First-principles data

compound	system	functional	remark	result
low-density amorphous InGaZnO₄ (5.24 g/cm³)	O atom (bonded to 3 Ga; to 3 Ga and 1 Zn without the defect; 2.69 Å from the defect) at an O vacancy holding one H (charge +1; as H on metal; the missing O was bonded to 2 In and 1 Ga; nearest metals In at 2.0 Å, Ga at 2.0 Å, In at 2.1 Å, Ga at 3.0 Å and In at 3.5 Å)	LAK on r2SCAN geometries	such values missed their lab check; a learned potential made the glass	C_Q (e²qQ/h) of ¹⁷O -3.57 MHz
rutile SnO₂	point defect Fe(Sn)	DFT-HSE06	this charge state isn't settled	dNN(Fe–O) at q = +2 1.81 Å; iron displacement from the lattice site in the +2 charge state 0.15 Å; dNN(Fe–O) at q = +1 1.89 Å; iron displacement from the lattice site in the +1 charge state 0.00 Å; dNN(Fe–O) at q = 0 1.88 Å; iron displacement from the lattice site in the 0 charge state 0.00 Å